DFT results

When Ca₂H₂(CN₂) in P-3m1 is calculated with DD-r2SCANH, the theoretical electronic band gap is 5.31 eV.
When TiCoGe in P-62m is calculated with GGA-PBEsol (remark: the magnetic order is undecided), the magnetic moment per atom is 0.00 μB/atom.
When MoSi2-type Al₂Fe is calculated with time-dependent LDA, the energy of the dominant peak in the electron energy-loss spectrum from time-dependent DFT is 18.8 eV.
When I₂NbS₂ in C2/m is calculated with an independent-particle absorption spectrum (r2SCAN+D3, shifted to HSE06's gap), the IPA optical dielectric constant is 6.49, the difference in optical absorption threshold between polarizations is 0.37 eV and the theoretical offset of the absorption edge above E_g is 0.44 eV.
We ran vdW-DF3-opt2 on H₂MoN₂ in R3m and found that its mass per unit volume is 5.23 g/cm3.
We ran r2SCAN+rVV10 on NaPO₃ (sodium metaphosphate) in P2₁ and found that its minimum optical phonon frequency at q = 0 is 86 cm⁻¹ and its highest optical phonon frequency for q → 0 including the nonanalytic term is 1362 cm⁻¹.
When O₅Pb₂Te in C2/c is calculated with r2SCAN+rVV10, at 0 K, by one route, the P_sp is 0.0 μC cm⁻².
When AgLi₃Pd₂ in P-3m1 is calculated with phonons alone in r2SCAN, at 300 K, the electronic mean free path ℓ at room temperature calculated with r²SCAN is 28.3 nm.
We ran r2SCAN+rVV10 on HgPo₂Zn in I-42d and found that its heat of formation is -0.14 eV per atom.
Experiment gives SnO2 (P42/mnm) a band gap of 3.5 eV (n-type electrode). When rutile tin dioxide in P4₂/mnm is calculated with HISS, the theoretical E_g (HISS) is 4.02 eV and the offset of the lowest direct gap above the band gap calculated with HISS is 0.00 eV.
When NaInO2 in Fd-3m is calculated with r²SCAN, the mass per unit volume is 5.75 g/cm3, the energy relative to the most stable decomposition products is 5 meV per atom and the atomisation energy per atom is 4.16 eV per atom.
When CsCuLa₂Se₄ in Cmcm is calculated with r2SCAN+rVV10, the magnetic moment per atom is 0.00 μB/atom.
When Se₅Y₆ in C2/m is calculated with GGA-PBEsol, the average volume per atom is 24.4 Å^3/atom.
When PPt₅Y in P4/mmm is calculated with GGA-PBEsol, the mass per unit volume is 16.21 g/cm3 and the DOS(E_F) is 0.21 per eV per atom.
We ran r2SCAN+rVV10 on Ca(SCN)₂ (calcium thiocyanate) in C2/c and found that its minimum optical phonon frequency at q = 0 is 81 cm⁻¹ and its highest optical phonon frequency for q → 0 including the nonanalytic term is 2128 cm⁻¹.
We ran r²SCAN on AgH₃Li₄ in P3m1 and found that its smallest principal plasma frequency ħω_p is 1.08 eV, its solar absorptance of a flat surface is 50 % and its median-to-maximum ratio of the plasma frequencies along the three principal axes is 1.